According to r2SCAN, MgCd2Pb (space group P4/mmm) has an average volume per atom of 24 Å^3/atom.
At the PBE level, TaOsB (space group P-62m) shows a computed band gap of 0.0 eV.
At the r²SCAN+U level, NeFe2F6 (space group Fm-3m) shows an average volume per atom of 13 Å^3/atom.
According to r2SCAN, BaTaO2F3 (space group P4/nmm) has an average volume per atom of 14 Å^3/atom.